Calculated properties

BaGa₄Sb₂O₁₂ (space group I4/m, No. 87) | r2SCAN (remark: without LO-TO splitting) | ω_max(Γ) 786 1/cm
Ag₂Mg₂TeO₆ (space group C2/m, No. 12), evaluated at temperature T = 600 K | r2SCAN | lattice contribution to the thermal conductivity along a within one grain of size 100 nm 3.5 W/m·K | grain-interior phonon thermal conductivity parallel to b at 100 nm grain size 3.2 W/m·K | κL ∥ c (within one 100 nm grain) 4.2 W/m·K